First-principles data

The initial uptake of isopropoxodimethylaluminium after the inhibitor acetic acid (100 Pa; a full layer wherever it stays) on bare Cu(111) versus amorphous Al2O3 with 7.2 OH per nm² (precursor at 10 Pa) was studied in transition-state theory on optB88-vdW//r²SCAN+rVV10 (no better than guessing on published processes) (remark: r2SCAN+rVV10 missed its lab check on sticking probabilities; first steps on ideal surfaces, not a film's selectivity; one patch of a glass that a learned potential made; the slab has a lower form; this approach missed its lab check on selectivity; uptake on Al2O3 may be too low; uptake on Cu(111) is rough), where its log10 of the uptake rate on Cu(111) over that on Al2O3 (250 °C) equals 14.1 and its log10 of the uptake rate on Cu(111) over that on Al2O3 (350 °C) equals 12.4.